the Bethe-Salpeter equation (on r2SCAN's bands) predicts that MoO3 [P4mm] (gap: G0W0) has a binding energy of the lowest singlet exciton by the Bethe-Salpeter equation of 0.178 eV, a height of the first bright exciton above the lowest singlet of 0.000 meV, a separation of the lowest singlet from the first that isn't dark of 0.000 meV, a total oscillator strength of the first bright exciton of 2.25 per nm³ and a best-polarised oscillator strength of the first bright exciton of 3.4 per nm³.

the Bethe-Salpeter equation (on r2SCAN's bands) predicts that rhombohedral Sn2TiHfO6 [#146] (gap: G0W0) has a binding energy of the lowest singlet exciton by the Bethe-Salpeter equation of 0.353 eV, a separation of the first bright exciton from the lowest singlet of 0.000 meV, a separation of the lowest singlet from the first that isn't dark of 0.000 meV, a total oscillator strength of the first bright exciton of 0.40 per nm³, a best-polarised oscillator strength of the first bright exciton of 0.6 per nm³ and a height of the lowest singlet exciton above the lowest triplet of 27.7 meV.